r²SCAN gives the N_O substitutional defect near the amorphous SiO₂–amorphous InGaZnO₄ interface, model 2 (a-InGaZnO₄ side of interface 1, d = 1.5 Å) (remark: one site in one model; a metastable level in HSE06; the glass itself may hold the carrier; the same calculation in HSE06 missed its lab check) an ε(+2/+1) − E_VBM, a-InGaZnO₄ of 0.16 eV.